DFT results

Ga6AlN7 (No. 12), same cell size and shape as Sc6AlN7 | r²SCAN+rVV10 | calculated smallest direct gap: 0.914 eV
monoclinic tungstic oxide (No. 14) | PBE0@PBE | calculated smallest direct gap: 3.841 eV [experiment: smallest direct gap = 3.5 eV (direct optical gap, photoelectrochemical)]
trigonal antimony(III) iodide, 2 GPa | PBE+D3(BJ) | calculated smallest direct gap: 1.905 eV [experiment: SbI3 (R-3) at ambient pressure: band gap = 2.2 eV]
Sr3Hf2SnO9 (No. 164) | GGA-PBEsol | calculated smallest direct gap: 4.505 eV